Task: estimate the r²SCAN result for the (001) MgTiON surface [P4/nmm, tetragonal].
Answer: surface energy 1.0 J/m2

Q: What does r²SCAN give for the (001) Na2Li2Sr2CaSi2N6 surface [P1, triclinic]?
A: The surface energy is 0.8 J/m2.

Q: What does r2SCAN+rVV10 give for the (0001) surface of Co2Al2Te5 [P63/mmc]?
A: The surface energy is 0.1 J/m2.

Q: What does r²SCAN give for the (311) surface of ScCuAl2 [Fm-3m]?
A: The surface energy is 0.7 J/m2.

Q: What does r²SCAN give for the (201) surface of KPtGa6 [P4/mmm]?
A: The surface energy is 0.7 J/m2.

Task: estimate the r2SCAN+rVV10 result for the (041) surface of TiS5 [Cmcm].
Answer: surface energy 0.3 J/m2

Q: What does r²SCAN give for the (01-12) SrBiAlTiO6 surface [R3, rhombohedral]?
A: The surface energy is 1.0 J/m2.

Q: What does r2SCAN+rVV10 give for the (001) In2AlSb3 surface [I-4m2, tetragonal]?
A: The surface energy is 0.7 J/m2.

Q: What does r²SCAN give for the (120) Pd2GeSi surface [Pmc21, orthorhombic]?
A: The surface energy is 1.2 J/m2.

Task: estimate the r2SCAN+rVV10 result for the (110) surface of CsCuWTe4 [I-4].
Answer: surface energy 0.3 J/m2

Task: estimate the r²SCAN result for the (11-21) Be8Se3S5 surface [P3m1, trigonal] (remark: may be polar).
Answer: surface energy 0.7 J/m2

Q: What does r2SCAN+rVV10 give for the (210) Tl2Nb2O7 surface [Fd-3m, cubic] (remark: perhaps lowered by a distortion)?
A: The surface energy is 0.9 J/m2.

Q: What does r²SCAN give for the (0001) surface of Au2Ti6N5 [R-3m]?
A: The surface energy is 1.0 J/m2.

Task: estimate the r²SCAN result for the (010) surface of FeB [Cmcm].
Answer: surface energy 2.4 J/m2

Q: What does r²SCAN give for the (111) ScNi3Cu2 surface [P213, cubic]?
A: The surface energy is 2.0 J/m2.

Task: estimate the r²SCAN result for the (10-10) Ba2Pt3Ag6Cd8 surface [R-3m, rhombohedral].
Answer: surface energy 0.8 J/m2

Q: What does r2SCAN+rVV10 give for the (0001) surface of LiSbTe2 [R-3m]?
A: The surface energy is 0.3 J/m2.

Task: estimate the r2SCAN+rVV10 result for the (111) RhPtAs surface [Fm-3m, cubic].
Answer: surface energy 1.1 J/m2

Task: estimate the r²SCAN result for the (0001) surface of Ni3CoTe8 [P-3m1] (no spin).
Answer: surface energy 0.1 J/m2

Q: What does r²SCAN give for the (101) calcium stannate surface [Pnma, orthorhombic]?
A: The surface energy is 1.4 J/m2.

Q: What does r²SCAN give for the (113) TlCaN surface [P4/nmm, tetragonal]?
A: The surface energy is 0.6 J/m2.

Q: What does r2SCAN+rVV10 give for the (111) surface of (CO2)(SO2F2) [P-421m, tetragonal]?
A: The surface energy is 0.1 J/m2.

Q: What does r²SCAN give for the (112) Cu9Ta8O24 surface [C2/m, monoclinic]?
A: The surface energy is 0.8 J/m2.

Task: estimate the LDA result for the (321) Ir3Sn7 surface [Im-3m, cubic].
Answer: surface energy 1.1 J/m2

Task: estimate the r²SCAN result for the (101) MgPt surface [P4/mmm, tetragonal].
Answer: surface energy 1.4 J/m2

Q: What does r²SCAN give for the (110) Ba4Al5SiAsO12 surface [I-4, tetragonal] (remark: may be polar)?
A: The surface energy is 1.2 J/m2.

Q: What does r2SCAN+rVV10 give for the (310) Rb2CuAs surface [Cmcm, orthorhombic]?
A: The surface energy is 0.4 J/m2.

Task: estimate the GGA-PBEsol result for the (101) Ti6IrSnO surface [Pmn21, orthorhombic].
Answer: surface energy 1.9 J/m2

Task: estimate the r²SCAN result for the (310) Sr2MnAlO5 surface [Ima2, orthorhombic] (remark: may be polar).
Answer: surface energy 1.4 J/m2

Task: estimate the r²SCAN result for the (221) beryllium tungstate surface [Pm-3n, cubic].
Answer: surface energy 0.4 J/m2

Q: What does r²SCAN give for the (11-23) Tl3BiSe3 surface [R3m, rhombohedral]?
A: The surface energy is 0.2 J/m2.

Q: What does r²SCAN give for the (001) β-sulphur trioxide surface?
A: The surface energy is 0.0 J/m2.